Simulation summary

Q: What does GGA-PBE give for VTaSe4 (space group Cmmm) (-1.5% uniaxial strain along [001])?
A: The volume per atom is 23 Å3/atom.

Q: What does GGA-PBE give for InAuO (space group Cmme, #67)?
A: The volume per atom is 22 Å3/atom.